Simulation summary

According to SCAN, the RbIrTe2(11-20) surface (space group R-3m) (8.2 Å thick film) has a valence band maximum below the vacuum level of 3.42 eV.
At the r²SCAN+SOC level, the Au8ZnAl2(001) surface (space group P-1) (13.2 Å thick film) shows a DOS within ~0.2 eV of EF of 0.289 states/eV per atom.
At the HISS level, the CuZnBi(110) surface (space group F-43m) (8.7 Å thick film) (remark: doubtful) shows a work function φ of 3.90 eV.
At the DFT-PBEsol level, the neutral Pt self-interstitial in Y3PtAl3Ge2 (space group P-62m) (calculated in a cell of 27 atoms) shows a DOS within ~0.4 eV of EF of 0.382 states/eV per atom.
At the v2-sregTM level, Ti-site Pb in Ni3Sn-type Ti3In (1 out of 18) (remark: doubtful: the average over energy may be far from the value at the Fermi level itself, and can even change the other way) shows a DOS within ~0.4 eV of EF of 1.200 states/eV per atom.
At the hybrid DFT (HSE06) level, M'-YTaO4 shows a median optical transition energy E_med of 10.82 eV.
According to PBEsol+D3(BJ), a 2D sheet of SbInSeTe2 (space group R3m) (2L) (remark: doubtful) has a valence band maximum below the vacuum level of 4.28 eV.
At the OFR2 level, a neutral Nb vacancy in Nb2Sn (space group I4/mmm) (27-atom cell, Nb-rich) (remark: doubtful: it includes the strain energy of another functional's geometry) shows a defect formation enthalpy ΔHf of 2.20 eV.
According to rev-vdW-DF2, Pd3Au4Bi (space group I4/mmm) has a DOS within ~0.4 eV of EF of 0.513 states/eV per atom.
According to hybrid DFT (HSE06), Zr-site Bi in Al4Zr2C5 (space group R-3m) (1 out of 6) has a DOS within ~0.4 eV of EF of 0.163 states/eV per atom.
According to DFT (r2SCAN), Ga-site Cd in Au9Ga2Bi (space group P6/mmm) (1 out of 6) has a DOS within ~0.4 eV of EF of 0.289 states/eV per atom.
At the hybrid DFT (HSE06) level, the scheelite-type ZrGeO4(101) surface (13.3 Å thick film) shows a surface energy per unit area of 1.56 J m-2.